DFT results

Crystal, Functional, Remark, "log10 P_rxn (per collision, T = 100 °C, high-pressure limit)", "log10 P_rxn (per collision, T = 200 °C, high-pressure limit)", "log10 P_rxn (per collision, T = 300 °C, high-pressure limit)", "log10 P_rxn (per collision, T = 400 °C, high-pressure limit)"
gas-phase reaction of V(N(CH3)2)4 with CH3OH to form V(N(CH3)2)3(CH3O) and HN(CH3)2, transition-state theory with Eckart tunneling on ωB97M-V//ωB97X-D3(BJ), this method missed its lab check on rates, -7.8, -7.4, -7.1, -6.9